Computed values

formula	case	method	remark	result
a parallel bilayer of PtS2 on GaS in AbbA CaB stacking	sites lettered from the bottom, anions in capitals, strained to a common lattice	rev-vdW-DF2	not checked against measurements	valence band maximum relative to the vacuum above -6.206 eV; conduction band minimum relative to the vacuum above -4.810 eV
a 3-layer stack of BN in Ab Ba Ab stacking	sites lettered from the bottom, anions in capitals	r2SCAN+rVV10	not checked against measurements	valence band maximum relative to the vacuum above (at 0.93 of the way from Γ to K) -6.081 eV; share of the valence band maximum on layer 1 from the bottom 28 %; share of the valence band maximum on layer 2 from the bottom 44 %; share of the valence band maximum on layer 3 from the bottom 28 %; conduction band minimum relative to the vacuum above (at M) -1.129 eV; share of the conduction band minimum on layer 1 from the bottom 23 %
bilayer of α-In2Se3-type In2S3 (fourfold side down) in AbBcA CbBaC stacking	sites lettered from the bottom, anions in capitals	optB86b-vdW	not checked against measurements; rough, as the gap is nearly or fully closed; a layer's own planes slip at some shifts, so it may keep its form only by symmetry	valence band maximum relative to the vacuum above -7.157 eV; conduction band minimum relative to the vacuum above -7.143 eV
an antiparallel bilayer of WS2 in AbA CbC stacking	sites lettered from the bottom, anions in capitals	LDA	not checked against measurements	valence band maximum relative to the vacuum above -5.572 eV; conduction band minimum relative to the vacuum above -4.123 eV
parallel bilayer of SnS2 on H-MoTe2 in AbA BcA stacking	sites lettered from the bottom, anions in capitals, strained to a common lattice	rev-vdW-DF2 with spin-orbit coupling	not checked against measurements; rough, as the gap is nearly or fully closed	valence band maximum relative to the vacuum above (at K) -5.403 eV; share of the valence band maximum on layer 1 from the bottom 99 %; share of the valence band maximum on layer 2 from the bottom 1 %; conduction band minimum relative to the vacuum above (at M) -5.257 eV; share of the conduction band minimum on layer 1 from the bottom 13 %; share of the conduction band minimum on layer 2 from the bottom 87 %
3-layer stack of GaS in AbbA CaaC AccA stacking	sites lettered from the bottom, anions in capitals	rev-vdW-DF2 with spin-orbit coupling	not checked against measurements	valence band maximum relative to the vacuum above (at 0.13 of the way from Γ to K) -5.994 eV; share of the valence band maximum on layer 1 from the bottom 26 %; share of the valence band maximum on layer 2 from the bottom 51 %; share of the valence band maximum on layer 3 from the bottom 23 %; conduction band minimum relative to the vacuum above (at Γ) -4.138 eV; share of the conduction band minimum on layer 1 from the bottom 29 %
5-layer stack of MoS2 in AbA BcB AbA BcB CaC stacking	sites lettered from the bottom, anions in capitals	r2SCAN+rVV10	not checked against measurements	valence band maximum relative to the vacuum above (at Γ) -5.587 eV; share of the valence band maximum on layer 1 from the bottom 4 %; share of the valence band maximum on layer 2 from the bottom 22 %; share of the valence band maximum on layer 3 from the bottom 32 %; share of the valence band maximum on layer 4 from the bottom 32 %; share of the valence band maximum on layer 5 from the bottom 10 %
a stack of WS2, MoS2 and WS2 (bottom to top) in AbA BaB AbA stacking	sites lettered from the bottom, anions in capitals, strained to a common lattice	LDA	not checked against measurements	valence band maximum relative to the vacuum above -5.442 eV; conduction band minimum relative to the vacuum above -4.426 eV